r²SCAN run on monoclinic Ag3F in P21/m finished: interband ε2 (3 eV) = 4.7, interband ε2 (5 eV) = 3.7
r²SCAN run on tetragonal Pd2HoGe2 in I4/mmm finished: interband ε2 (0.5 eV) = 35, interband ε2 (0.75 eV) = 34, interband ε2 (1 eV) = 25, interband ε2 (1.25 eV) = 19, interband ε2 (1.5 eV) = 14, interband ε2 (2 eV) = 9.7
r2SCAN+rVV10 run on monoclinic Bi4AuRh in C2/c finished: interband ε2 (3 eV) = 21, interband ε2 (5 eV) = 7.5
r²SCAN run on tetragonal ordered Ta0.5Nb0.5Mn in P4/mmm finished: interband ε2 (3 eV) = 28, interband ε2 (5 eV) = 18
r²SCAN run on tetragonal In3PtLa in I4mm finished: interband ε2 (0.5 eV) = 40, interband ε2 (0.75 eV) = 32, interband ε2 (1 eV) = 29, interband ε2 (1.25 eV) = 27, interband ε2 (1.5 eV) = 26, interband ε2 (2 eV) = 17
r2SCAN+rVV10 run on Y5SbAs4 in I4/m finished: interband ε2 (3 eV) = 9.9, interband ε2 (5 eV) = 9.3
r²SCAN run on tetragonal GaW2Si3 in P4mm finished: interband ε2 (3 eV) = 20, interband ε2 (5 eV) = 22
r²SCAN run on orthorhombic Zn4AgPd3 in Pmmm finished: interband ε2 (3 eV) = 6.1, interband ε2 (5 eV) = 5.9
r²SCAN run on tetragonal BiGaIn5 in P4/mmm finished: interband ε2 (3 eV) = 8.7, interband ε2 (5 eV) = 1.8
r²SCAN run on monoclinic Sn2Ga2Au5 in C2/m finished: interband ε2 (0.5 eV) = 94, interband ε2 (0.75 eV) = 76, interband ε2 (1 eV) = 55, interband ε2 (1.25 eV) = 44, interband ε2 (1.5 eV) = 32, interband ε2 (2 eV) = 18
r²SCAN run on cubic Sn4Pt4Ca3 in I-43m finished: interband ε2 (3 eV) = 10, interband ε2 (5 eV) = 5.6
r²SCAN run on tetragonal SnAl2Ga2 in I4/mmm finished: interband ε2 (0.5 eV) = 53, interband ε2 (0.75 eV) = 70, interband ε2 (1 eV) = 111, interband ε2 (1.25 eV) = 76, interband ε2 (1.5 eV) = 72, interband ε2 (2 eV) = 48